According to DFT-r2SCAN, ZnAs2(001) surface (space group P43212) (19.3 Å film) has an E_surf of 0.43 J m⁻².
According to AM05, neutral antisite palladium on the antimony sublattice (site 2 of 3) in Sr2CaPd3Sb4 (space group P-4m2) (30-atom cell, from the pure elements) (remark: doubtful: it includes the strain energy of another functional's geometry) has a formation energy E_f of 0.80 eV.
At the DFT-r2SCAN level, Sc3PdPt2Sn3 (space group P-62m) shows a calculated density of 9.348 g cm⁻³, an avg. NN distance rNN of 2.793 Å, an a of 7.443 Å, a lattice constant c of 3.657 Å, an average nearest-neighbor distance around Pt (CN = 9) of 2.864 Å and an average nearest-neighbor distance around Pd (CN = 9) of 2.798 Å.
According to vdW-DF-cx, HfIrCoAl(110) surface (space group F-43m) (6.5 Å film) has a magnetic moment of 0.00 Bohr magnetons per atom.
According to HSEsol, hexagonal CsVCl3(11-20) surface (space group P63/mmc) (10.8 Å film) (remark: not the ground state) has a magnetic moment of 0.60 Bohr magnetons per atom.
According to DFT-r2SCAN, a neutral hydrogen interstitial defect in YB (space group Cmcm) (36-atom cell) has a DOS near EF (about ±0.4 eV) of 0.606 states/eV per atom.
At the DFT-PBEsol level, platinum incorporated on the nickel sublattice in Sc2MnNi2 (space group C2/m) (1 in 12) shows a ΔE_sub of -1.23 eV.
At the DFT-PBEsol level, a neutral Pt vacancy in Mo2RhPt (space group Pmm2) (32-atom cell) shows a DOS near EF (about ±0.4 eV) of 0.730 states/eV per atom.
At the DFT-HSE06 level, the (0001) surface of Ta2W5 (space group R-3m) (6.4 Å film) (remark: doubtful: it includes the strain energy of another functional's geometry) shows an E_surf of 3.99 J m⁻².
At the DFT-PBEsol level, copper incorporated on the zirconium sublattice (4-fold site) in Zr3GeO8 (space group I-42m) (1 in 12) shows a ΔE_sub of 11.67 eV.
According to DFT-r2SCAN, Al4PAs2Sb (space group I-42m) has an a of 5.759 Å and a lattice constant c of 11.45 Å.
At the DFT-PBEsol level, the (0001) surface of NiAu4Sn10 (space group R-3m) (19.9 Å film) shows an E_surf of 0.43 J m⁻².